First-principles data

With r2SCAN+rVV10, we obtain for layered hexagonal ZnO alloyed with Li and In (8.33% and 8.33% of the cation sublattice, respectively), flat layers imposed (0 GPa, Zn₄₀Li₄In₄O₄₈ quasirandom supercell, single configuration) (remark: not checked against measurements) an a-axis lattice constant of 3.434 Å and a lattice parameter c of 4.468 Å. With PBEsol ΔSCF on r2SCAN+rVV10 geometries, we obtain for an O atom (bonded to H and C, and to Al of the surface; donating an H bond to O) of intact adsorbed acetylacetone (enol) on pristine α-Al₂O₃(0001) (adsorption density 0.73 nm⁻²) (remark: at best metastable, as a reacted form is lower) an O 1s core-level binding energy (CLBE, from the surface's pre-adsorption vacuum level, aligned to one measured peak) of 540.16 eV and a XPS chemical shift of O 1s from the substrate component of 4.70 eV. With transition-state theory on r2SCAN+rVV10, we obtain for the reaction N-H* + GeH4 → N-GeH3* + H2 on a-Si₃N₄ slab terminated by NH₂ (4.3 nm⁻²) and NH (4.3 nm⁻²) (in-plane cell area 1.16 nm², pressure of the gas 10 Pa) (remark: this method missed its lab check on sticking probabilities; its edge-sharing tetrahedra may be unusually reactive; one patch of a glass that a learned potential made; the slab has a lower form) an Arrhenius activation energy at 250 °C, relative to the adsorbed state of 1.87 eV, a log₁₀ of the Arrhenius prefactor for the surface reaction starting from the adsorbed state, in s⁻¹, at 250 °C of 11.2, a common logarithm of the forward reaction rate coefficient (per second, from the adsorbed state) at 250 °C of -6.8, a log10 kr (reverse reaction, kr in s⁻¹) at 250 °C of -6.4 and a log10 of the probability of reaction per gas-surface collision at 250 °C of -19.2. Calculations on the gas-phase reaction Rh(O)H₂⁻ → Rh(O)H + H⁻ with ωB97M-V//ωB97X-D3(BJ) (remark: not checked against measurements) yield a D(0 K) of 3.78 eV. Calculations on TiF₄ on clean W(110) (not dissociated, surface concentration 0.88E14 cm-2) with vdW-DF2 yield a shortest bond from adsorbate Ti to surface W of 2.71 Å. Calculations on an isolated F⁰–Nb⁰ atom pair (lowest-energy state found, zero impact parameter, as a function of c.m. collision energy) with scalar-relativistic PBE0 (remark: not checked against measurements) yield a distance of closest approach at 1 eV of 1.386 Å, a distance of closest approach at 3 eV of 1.342 Å, a distance of closest approach at 10 eV of 1.235 Å, a distance of closest approach at 30 eV of 1.072 Å, a distance of closest approach at 100 eV of 0.852 Å and a distance of closest approach at 300 eV of 0.659 Å. With r2SCAN on HSE06 geometries, we obtain for the Ni_Ga defect in beta-Ga₂O₃ (charge 0, spin 1/2, on the Ga site with 6 O at a mean 2.00 Å, about C1 symmetry, nucleus: O with 3 Ga at 1.85 to 2.03 Å and 1 Ni at 2.12 Å, 2.12 Å from the atom with the most spin) (remark: in a test radical the isotropic part was over 25% off the all-electron value) an a_iso(¹⁷O) of -53.3 MHz and a uniaxial hyperfine constant b of the oxygen-17 nucleus (A∥ = a + 2b) of -14.0 MHz. With r2SCAN+rVV10, we obtain for Hf(MeCp)2Me(OMe) adsorbed on bare Co(0001) (coverage 0.68 per nm², reacted: split into HfC13H17O (on Co) and CH3 (on Co), 3 Hf-C bonds opened) (remark: this method missed its lab check; other products may be lower) a reaction energy for chemisorption from the gas, with reaction at the surface (negative = exothermic) of -1.93 eV. With DFT (r2SCAN), we obtain for an O atom (bonded to 4 In at 2.14 to 2.33 Å) in In₂O₃ (amorphous) (undefected host, quenched structure no. 4) (remark: such values missed their lab check; a learned potential made the glass) a nuclear quadrupole coupling constant C_Q of ¹⁷O of 2.65 MHz and an electric-field-gradient (EFG) asymmetry η of 0.61. Calculations on an O atom (bonded to 3 In and 1 Zn; 3.53 Å from the defect) at interstitial H (charge -1; as a hydroxyl; nearest metals In at 2.5 Å, In at 2.8 Å, In at 2.8 Å, In at 3.1 Å and In at 3.4 Å) in amorphous In-Zn mixed oxide with a molar In-to-Zn ratio of 2:1 with DFT (r2SCAN) (remark: not checked against measurements; a learned potential made the glass; metals trap two of the electrons, and in HSE06 such forms are almost never as stable as charge +1; includes a lasting rearrangement of the glass; without the cell's charged background, about 0.2 eV higher per unit of positive charge; with the core hole its sign may differ) yield an initial-state ΔBE(O 1s) vs. the O mean in the defect-free film of -0.24 eV and a ΔEB(O 1s, initial state) with respect to the same site in the defect-free cell of 0.29 eV. Calculations on a Vac_O-Vac_Zr pair in HfZrO₄ [#7] (polar orthorhombic phase, Hf and Zr in alternate (001) planes, charge -3, spin 1/2, on the O site with 1 Hf and 2 Zr at a mean 2.11 Å, about C1 symmetry, nucleus: O with 1 Zr at 1.92 Å and 1 Hf at 2.00 Å, 4.85 Å from the atom with the most spin) with PBEsol on HSE06 geometries yield an a_iso(¹⁷O) of -8.69 MHz, a uniaxial hyperfine constant b of the oxygen-17 nucleus (A∥ = a + 2b) of -1.13 MHz, a CQ(¹⁷O) of -0.86 MHz and a Voronoi atomic spin population ρ of 0.033 electrons. With HSE06 on r2SCAN geometries, we obtain for an O atom (neighbours Ga at 1.85 Å (which has 4 O), Zn at 1.94 Å (4 O), Zn at 2.09 Å (4 O), Zn at 2.14 Å (2 O); 2.93 Å from the defect) at an O vacancy (charge 0; the missing O was bonded to 1 Ga and 2 Zn; nearest metals Zn at 1.3 Å, Ga at 1.8 Å, Zn at 2.8 Å, Ga at 3.0 Å and Zn at 3.1 Å) in amorphous Ga-Zn oxide (Ga:Zn = 2:1) (remark: such values missed their lab check; a learned potential made the glass; includes a lasting rearrangement of the glass) a nuclear quadrupole coupling constant C_Q of ¹⁷O of -4.93 MHz and an electric-field-gradient (EFG) asymmetry η of 0.08.